First-principles data

According to DD-PBE0 on HSE06 geometries, a chromium substitutional on zirconium (CrZr) in m-zirconium(IV) oxide (charge 0, spin 1, about C1 symmetry, nucleus: Cr with 6 O at 1.79 to 2.33 Å, part of the defect and with the most spin) (remark: transition-metal guests' couplings missed their lab check; the orbital term is left out, and may be large) has an isotropic ⁵³Cr hyperfine coupling a of 28.9 MHz and an axial ⁵³Cr hyperfine coupling b (A∥ = a + 2b) of -12.7 MHz.
According to DD-PBE0 on HSE06 geometries, a chromium substitutional on titanium (CrTi) in anatase titanium(IV) oxide in I41/amd (charge +1, spin 1/2, about Cs symmetry, nucleus: Cr with 6 O at 1.63 to 2.07 Å, part of the defect and with the most spin) (remark: transition-metal guests' couplings missed their lab check; the orbital term is left out, and may be large) has an isotropic ⁵³Cr hyperfine coupling a of 29.8 MHz and an axial ⁵³Cr hyperfine coupling b (A∥ = a + 2b) of 27.1 MHz.
According to PBEsol on HSE06 geometries, a chromium substitutional on boron (CrB) in cubic boron nitride (charge -1, spin 2, about Cs symmetry, nucleus: Cr with 4 N at 1.84 to 1.87 Å, part of the defect and with the most spin) (remark: transition-metal guests' couplings missed their lab check; the orbital term is left out, and may be large) has an isotropic ⁵³Cr hyperfine coupling a of 13.3 MHz and an axial ⁵³Cr hyperfine coupling b (A∥ = a + 2b) of 4.84 MHz.